DFT results

| compound | space group | functional | remark | Pugh's ratio B/G | longitudinal acoustic velocity [km s⁻¹] | vt [km s⁻¹] | Debye velocity [km s⁻¹] | θD [K] | theoretical minimum κL [W/(m·K)] |
|---|---|---|---|---|---|---|---|---|---|
| Cu2AuSiSe4 | I-42m | r2SCAN | metallic, and in good metals electrons carry most of the heat | 3.39 | 3.98 | 1.83 | 2.06 | 220 | 0.55 |
| Sr6Sb3P | P21/c | r2SCAN+rVV10 | - | 2.28 | 3.56 | 1.87 | 2.09 | 184 | 0.36 |
| lithium protactinium tungsten oxide (Li2PaWO6) | P-1 | r2SCAN | - | 2.09 | 5.42 | 2.93 | 3.27 | 429 | 1.2 |
| C14H26CoO6 | P-1 | r2SCAN+rVV10 | - | 2.02 | 3.77 | 2.06 | 2.30 | 340 | 1.1 |
| intermetallic NiRu2Ga3 | P4/mmm | r2SCAN | metallic, and in good metals electrons carry most of the heat | 2.17 | 5.76 | 3.08 | 3.44 | 435 | 1.2 |
| intermetallic NbPt6In | P4/mmm | r2SCAN | metallic, and in good metals electrons carry most of the heat | 2.63 | 4.47 | 2.24 | 2.52 | 298 | 0.79 |
| silver nickel oxide (Ag2NiO3) | P-3m1 | r2SCAN+U | metallic, and in good metals electrons carry most of the heat | 6.56 | 4.91 | 1.75 | 1.98 | 264 | 0.93 |
| intermetallic FePt5Bi | P4/mmm | r2SCAN | metallic, and in good metals electrons carry most of the heat | 3.27 | 3.79 | 1.76 | 1.99 | 228 | 0.61 |